First-principles data

compound; space group; system; functional; result
ThNF; R3̄m; temperature: 300; r2SCAN; "r2SCAN BTE 4ph share of heat-carrying phonon scattering at T = 300 K 4 %; thermal-conductivity-weighted median phonon mean free path at 300 K from r2SCAN BTE calculations 37.2 nm"
YCrB₄; Cmmm; -; r2SCAN; "spin polarization of the current (negative for minority spin) 0.0 %; minimum plasma frequency over all directions 0.44 eV; maximum directional plasma frequency ωp,max 0.74 eV; ρλ 307.3 10⁻¹⁶ Ω m²; ρ0λ along the optimal transport axis 223.7 10⁻¹⁶ Ω m²; resistivity–mean free path product along the least favorable axis 487.3 10⁻¹⁶ Ω m²"